Within HSE06 hybrid DFT, sulvanite Cu3NbTe4 is found to have a computed band-gap energy of 1.50 eV. Within r2SCAN meta-GGA, Al3P2As (space group Imm2) (-0.75% strain applied along the [001] axis) is found to have a computed band-gap energy of 1.79 eV. Within HSE06 hybrid DFT, Bi5SbSe6 (space group P3m1) ([1-100]–[0001] shear strain: +6.75%) is found to have a computed band-gap energy of 0.19 eV. B2NP (space group P3m1) ((11-20) biaxial strain, ε = -1%) was studied in HSE06@PBE, where its computed band-gap energy equals 1.12 eV. Ba3Hf3Al2P2 (space group P-4m2) was studied in GGA-PBE, where its computed band-gap energy equals 0.00 eV. Ga3PAs2 (space group Imm2) was studied in GLLB-SC, where its computed band-gap energy equals 1.61 eV. In2GeSiO7 (space group C2/m) (C2/m-ordered, unlike-pair fraction 0%) was studied in MS2, where its computed band-gap energy equals 2.64 eV. rock salt GaN was studied in r2SCAN meta-GGA, where its computed band-gap energy equals 1.11 eV. In experiments on GaN (2H, P63mc), the band gap is 3.39 eV (direct).